- CaF2 (Fm-3m, No. 225), under +3.38% shear between [001] and [110]: r2SCAN meta-GGA ΔE vs. the undeformed cell 1.684 meV per atom, tangential stress 1.187 GPa
- TiNiC (P-62m, No. 189): LDA (VWN) electronic DOS in a window of about ±0.2 eV centered on the Fermi energy 0.400 states/eV per atom
- HfNi2Si2 (I4/mmm): r2SCAN meta-GGA V/N 13.3 Å³ per atom
- 2H-ScCuO2 (P6_3/mmc, No. 194), under +3.38% shear between [0001] and [11-20]: DFT (PBEsol) (remark: doubtful: differences from other cells or methods may come from unequal k-meshes, smearings or other settings) lattice thermal conductivity (κxx + κyy + κzz)/3 at room temperature 17.55 W/(m K), 300 K lattice thermal conductivity (LTC) transverse to the c axis 15.46 W/(m K), phonon thermal conductivity along the c-axis at room temperature 21.73 W/(m K), isotropic average of the lattice thermal conductivity tensor at room temperature in the absence of isotopic disorder 17.89 W/(m K)